First-principles data

r2SCAN gives tetragonal In1 Sc1 Sn2 (P4/mmm) a distance between the nearest indium and tin atoms of 3.20 angstrom and a distance between the nearest scandium and tin atoms of 3.20 angstrom.
r2SCAN predicts that orthorhombic Cu1 Pd2 Ta1 (Pmmn) has a mean net atomic charge of Ta from Bader analysis of 1.52 e, a mean net atomic charge of Pd from Bader analysis of -0.69 e and a mean net atomic charge of Cu from Bader analysis of -0.14 e.